Au2ZnGa2 (P63/mmc) was studied in r²SCAN, where its D(E) averaged from about 0.4 eV below to about 0.4 eV above EF equals 0.344 states/eV per atom.
A (110)-oriented surface of tetragonal Ir4TiSc3 (No. 123) (slab thickness = 4.4 Å) was studied in HISS, where its D(E) averaged from about 0.2 eV below to about 0.2 eV above EF equals 0.317 states/eV per atom.
Within PBEsol, Co2Cu5Al (Pmm2) is found to have a V/N of 11.4 A^3/atom.
orthorhombic RuNi3Sr2Ge4 (No. 21) was studied in r²SCAN (remark: doubtful: the cell and its end members may not have kept one structure), where its enthalpy of mixing ΔH_mix from the I4/mmm end members SrRu2Ge2 and SrNi2Ge2 equals -6.576 meV atom⁻¹.
An Ag substitutional on Ru in orthorhombic NiCoRuV (No. 47) (12.5% Ag doping) was studied in r²SCAN (remark: doubtful), where its a equals 3.603 Å, its b-axis lattice constant equals 3.624 Å, its c-axis length equals 3.686 Å, its mean distance between the dopant and its 12 nearest neighbours equals 2.620 Å and its relative change in mean atomic volume equals 0.886 %.
Within rev-vdW-DF2, a (110)-oriented slab of GaCuY2 (roughly 7 angstroms thick) is found to have an E_vac − EF of 3.84 eV.
A (111)-oriented surface of vacancy-ordered double perovskite HfCs2Br6 (No. 225) (slab thickness = 12.4 Å) was studied in r²SCAN, where its computed energy gap equals 3.78 eV.
Bi substituting for Ta in TaNb3Mo (P-1) (1 in 6) was studied in MACE-MPA-0 (machine-learned potential), where its substitutional energy equals 0.92 eV.
A Si substitutional on In (site 2 of 2) in monoclinic Ga2In2ScN5 (No. 8) (1/6 substitution) was studied in HSE06, where its computed maximum bandgap in the neighbourhood of the Fermi energy equals 2.307 eV and its computed electronic gap between occupied and empty levels equals 0.000 eV.
A Zn substitutional on Fe (next to 4 Fe and 4 Sn) in cubic SnFe3 (No. 225) (16.7% Zn doping) was studied in MS-PBEl, where its D(E) averaged from about 0.4 eV below to about 0.4 eV above EF equals 0.613 states/eV per atom, its spin polarization near the Fermi level equals -35.43 %, its total magnetization of the cell equals 12.06 μB and its maximum spin magnetic moment on a single atom equals 2.512 μB.
A neutral Al vacancy defect (site 3 of 4) in tetragonal ordered Ga0.125Al0.875P (No. 111) (64 atoms/cell) was studied in HSE06, where its computed maximum bandgap in the neighbourhood of the Fermi energy equals 1.083 eV, its computed electronic gap between occupied and empty levels equals 0.958 eV, its total magnetization of the cell equals 3 μB and its maximum spin magnetic moment on a single atom equals 0.369 μB.
Within PET-OMAD-S (machine-learned potential), Mg4Ga2N (I41/amd) is found to have a Voigt–Reuss–Hill shear modulus of 46.85 GPa, an aggregate Young's modulus Y (VRH) of 112.9 GPa, an elastic stiffness constant C11 of 125.6 GPa, an elastic stiffness constant C12 of 33.55 GPa, an elastic stiffness constant C13 of 38.69 GPa and an elastic stiffness constant C33 of 102.7 GPa.
Within rev-vdW-DF2, orthorhombic Rh5V (No. 65) is found to have a D(E) averaged from about 0.2 eV below to about 0.2 eV above EF of 0.797 states/eV per atom.
triclinic Sb4O7 (No. 2) was studied in GAM, where its reciprocal of the direction-averaged inverse hole effective mass equals 1.802 mₑ.
Within HISS, a (110)-oriented slab of Zn2TiMg (t ≈ 9 Å, outermost Mg atoms replaced with Cd) is found to have an E_vac − EF of 4.58 eV.
Within r²SCAN, a S substitutional on P in tetragonal Pd5La2P2 (No. 123) (1/8 substitution) is found to have an a of 4.232 Å, a c-axis length of 9.286 Å, a mean distance between the dopant and its 5 nearest neighbours of 2.680 Å and a relative change in mean atomic volume of 1.734 %.
tetragonal NbZr2HfN4 (No. 123) was studied in r²SCAN, where its D(E) averaged from about 0.2 eV below to about 0.2 eV above EF equals 0.315 states/eV per atom.
Within HSE06, Lu substituting for Ca in CaCdC2O6 (R-3) (1 in 4) is found to have a computed maximum bandgap in the neighbourhood of the Fermi energy of 4.881 eV and a computed electronic gap between occupied and empty levels of 0.000 eV.
Within SOGGA, Ga substituting for Cu (site 2 of 2) in famatinite Cu3SbS4 (I-42m) (1 in 12) is found to have a D(E) averaged from about 0.4 eV below to about 0.4 eV above EF of 0.369 states/eV per atom.
Within PBEsol, tetragonal Al2CuCoRh2Ti2 (No. 115) is found to have an a of 4.222 Å and a c-axis length of 5.987 Å.
Within PBEsol, a neutral In-on-Nb antisite (site 3 of 4) in Nb15In (Pm-3m) (32-atom cell, Nb-rich) is found to have an energy of formation of 0.34 eV.
Within r²SCAN, a (100)-oriented surface of tetragonal NbRbCs2OF5 (No. 107) (slab thickness = 9.9 Å) is found to have an E_surf of 0.30 J m⁻².
Within LDA, an ultrathin sheet of Bi2Te3-type In2Te3 (No. 166) (1 monolayer) is found to have an E_vac − EF of 5.63 eV.
Ni substituting for Ga in Ti2GaN (P63/mmc) (1 in 8) was studied in r²SCAN, where its substitutional energy equals 1.11 eV.